* Ir(acac)3* ⟶ Ir(CH3C(O)CC(CH3)O)(acac)2* + H* over Ir(211) at a precoverage of 5.5 O nm⁻², 1.82 nm² cell, acac: acetylacetonate: optB88-vdW//rev-vdW-DF2 (remark: the same calculation in rev-vdW-DF2 missed its lab check on clean surfaces' barriers; the layer rearranges into a higher form than its reference, and a lower one may exist; the search may have missed a lower arrangement of the layer) forward barrier E_a,fwd, referenced to the adsorbed reactant 1.27 eV, change in transition-state energy from the clean surface, with both energies relative to the gas 1.53 eV
* the reaction Mo(NH3)P* → MoP* + NH3* on Mo/N-terminated β-Mo2N(001): RPBE//rev-vdW-DF2 forward barrier E_a,fwd, referenced to the adsorbed reactant 0.97 eV
* cleavage of hydrogen from surface-bound PH2, with PH and H both staying adsorbed, on Mo5Si3(110) terminated by silicon: optB88-vdW//rev-vdW-DF2 (remark: the same calculation in rev-vdW-DF2 missed its lab check; the barrier may be too low, as DFT didn't follow the whole path) forward barrier E_a,fwd, referenced to the adsorbed reactant 1.02 eV
* the reaction Ru(CH2CHCHCH2)(CO)3* → Ru(CH2CHCHCH2)(CO)2* + CO* on Ru(0001) precovered with 10.1 H per nm², 1.59 nm² cell: RPBE//rev-vdW-DF2 (remark: a ligand is bound by another atom than usual; the search may have missed a lower arrangement of the layer) forward barrier E_a,fwd, referenced to the adsorbed reactant 0.29 eV
* bond scission of adsorbed CCHCHCHO that gives CCHCHCO* and H* on platinum (111): rev-vdW-DF2 (remark: this method missed its lab check) forward barrier E_a,fwd, referenced to the adsorbed reactant 0.45 eV
* the reaction Al(CH3)F2* → Al(CH3)F* + F* on Al-terminated Ni2Al3(10-11): rev-vdW-DF2 (remark: this method missed its lab check) forward barrier E_a,fwd, referenced to the adsorbed reactant 0.52 eV, TS energy vs. gas-phase reactant -1.80 eV
* Al(CH3)F2(ads) → AlF2(ads) + CH3(ads) on NiAl(100) with Al termination: RPBE//rev-vdW-DF2 forward barrier E_a,fwd, referenced to the adsorbed reactant 0.63 eV, TS energy vs. gas-phase reactant -1.21 eV
* CH4 dissociation to CH3 + H on Rh(211) with 7.5 preadsorbed CH3 per nm², 1.07 nm² cell: r2SCAN+rVV10//rev-vdW-DF2 (remark: the same calculation in rev-vdW-DF2 missed its lab check on clean surfaces' barriers; the slab's lower magnetic state isn't used) forward barrier E_a,fwd, referenced to the adsorbed reactant 1.22 eV, reverse barrier height, E_b,rev, from products at infinite separation on the surface 0.47 eV, TS energy vs. gas-phase reactant 1.09 eV, change in transition-state energy from the clean surface, with both energies relative to the gas 0.98 eV